Calculations on thermal ALD of Pt on Pt(111) from Pt(CH3)3Cp, then O2, then H2 (doses: 10 Pa for 2 s then 100 Pa for 10 s then 100 Pa for 10 s, with 5 s purges) with a mean-field microkinetic model on r²SCAN+rVV10//rev-vdW-DF2 (worse than guessing on published processes) (remark: this model missed its lab check; the precursor already loosens a ligand as it lands; the model has no sink for the precursor's carbon, so any that stays limits growth; self-limited growth) yield a net Pt growth per cycle (300 °C) of 1.9 atoms/nm² and a net Pt growth per cycle (400 °C) of 2.2 atoms/nm².